{"compound": "Ta at the Σ9 (221)[1-10] symmetric tilt grain boundary in fcc Rh", "system": "substituting for Rh 0.6 Å from the boundary plane, one solute atom per 0.87 nm²", "method": "r²SCAN", "remark": "this method missed its lab check", "segregation energy ΔE_seg from a bulk Rh substitutional site (negative if bound) [eV]": 0.29}
{"compound": "Al segregated to the coincidence interface between Rh(111) and TiN(001)", "system": "solute coverage 1 atom per 1.00 nm², 16:11 coincidence cell, 4.3° rotation, TiN strained 2.4% and -0.8%", "method": "RPBE", "remark": "not checked against measurements; an idealized interface, with no sites tried inside the TiN", "impurity segregation energy from substitutional solution in bulk rhodium, energetically most favourable site (negative if bound) [eV]": -0.13}